Simulation summary

At the r2SCAN on HSE06 geometries level, Sc on Hf's site next to Si on Hf's site in monoclinic HfO2 in P21/c (charge -2, spin 1/2, about C1 symmetry, nucleus: O with 3 Hf at 2.07 to 2.13 Å, 2.8 Å from the atom with the most spin) (remark: in a test radical the isotropic part was over 25% off the all-electron value) shows an isotropic ¹⁷O hyperfine coupling a of -45.3 MHz and an axial ¹⁷O hyperfine coupling b (A∥ = a + 2b) of -4.23 MHz.